When Li3Zr3TiNi4In3Pb (Cm) (temperature: 300, bands: hse06, carriers: holes, doping: 19) is calculated with AMSET without the carriers' screening of phonons (r2SCAN's bands fitted to HSE06's, with spin-orbit coupling), the p-type carrier mobility at 300 K computed with AMSET is 104 cm2/V·s, the hole drift mobility along the second-best axis at T = 300 K from AMSET is 86 cm2/V·s, the Fröhlich scattering fraction for holes in the impurity-free crystal at 300 K is 89 %, the 1/τ_POP (holes, pure crystal, 300 K) is 18.6 per ps, the hole mobility at p = 10¹⁹ cm⁻³ and 300 K (AMSET) is 73 cm2/V·s and the electrical conductivity σ computed with AMSET for 10¹⁹ cm⁻³ hole doping at 300 K is 117 S/cm.
When SSb₂Te₂ (R3m) (temperature: 300, bands: hse06, carriers: holes, doping: 19) is calculated with AMSET without the carriers' screening of phonons (r2SCAN's bands fitted to HSE06's, with spin-orbit coupling), the p-type carrier mobility at 300 K computed with AMSET is 115 cm2/V·s, the hole drift mobility along the second-best axis at T = 300 K from AMSET is 148 cm2/V·s, the Fröhlich scattering fraction for holes in the impurity-free crystal at 300 K is 89 %, the 1/τ_POP (holes, pure crystal, 300 K) is 47.9 per ps, the hole mobility at p = 10¹⁹ cm⁻³ and 300 K (AMSET) is 95 cm2/V·s and the electrical conductivity σ computed with AMSET for 10¹⁹ cm⁻³ hole doping at 300 K is 151 S/cm.
When CsHgScTe3 (Cmcm) (temperature: 300, bands: hse06, carriers: holes, doping: 19) is calculated with AMSET without the carriers' screening of phonons (r2SCAN's bands fitted to HSE06's, with spin-orbit coupling), the p-type carrier mobility at 300 K computed with AMSET is 38 cm2/V·s, the hole drift mobility along the second-best axis at T = 300 K from AMSET is 45 cm2/V·s, the Fröhlich scattering fraction for holes in the impurity-free crystal at 300 K is 99 %, the 1/τ_POP (holes, pure crystal, 300 K) is 147.8 per ps, the hole mobility at p = 10¹⁹ cm⁻³ and 300 K (AMSET) is 31 cm2/V·s and the electrical conductivity σ computed with AMSET for 10¹⁹ cm⁻³ hole doping at 300 K is 50 S/cm.
When Te7Se2 (P2/c) (temperature: 300, bands: hse06, carriers: holes, doping: 19) is calculated with AMSET without the carriers' screening of phonons (r2SCAN's bands fitted to HSE06's, with spin-orbit coupling), the p-type carrier mobility at 300 K computed with AMSET is 35 cm2/V·s, the hole drift mobility along the second-best axis at T = 300 K from AMSET is 29 cm2/V·s, the Fröhlich scattering fraction for holes in the impurity-free crystal at 300 K is 66 %, the 1/τ_POP (holes, pure crystal, 300 K) is 39.6 per ps, the hole mobility at p = 10¹⁹ cm⁻³ and 300 K (AMSET) is 23 cm2/V·s and the electrical conductivity σ computed with AMSET for 10¹⁹ cm⁻³ hole doping at 300 K is 37 S/cm.
When GePb₃STe₃ (R3m) (temperature: 300, bands: hse06, carriers: holes, doping: 19) is calculated with AMSET without the carriers' screening of phonons (r2SCAN's bands fitted to HSE06's, with spin-orbit coupling), the p-type carrier mobility at 300 K computed with AMSET is 56 cm2/V·s, the hole drift mobility along the second-best axis at T = 300 K from AMSET is 69 cm2/V·s, the Fröhlich scattering fraction for holes in the impurity-free crystal at 300 K is 88 %, the 1/τ_POP (holes, pure crystal, 300 K) is 68.9 per ps, the hole mobility at p = 10¹⁹ cm⁻³ and 300 K (AMSET) is 49 cm2/V·s and the electrical conductivity σ computed with AMSET for 10¹⁹ cm⁻³ hole doping at 300 K is 79 S/cm.
We ran AMSET without the carriers' screening of phonons (r2SCAN's bands fitted to HSE06's, with spin-orbit coupling) on stannite-type Cu₂HgSiTe₄ and found that its p-type carrier mobility at 300 K computed with AMSET is 161 cm2/V·s, its maximum p-type power factor at 300 K from AMSET is 15.0 μW/(cm K²), its S (AMSET, p = 10¹⁹ cm⁻³, T = 300 K) is 254 μV K⁻¹, its maximum p-type thermoelectric figure of merit at 300 K (assumed κL) is 0.35, its hole drift mobility along the second-best axis at T = 300 K from AMSET is 152 cm2/V·s and its 1/τ_POP (holes, pure crystal, 300 K) is 25.6 per ps.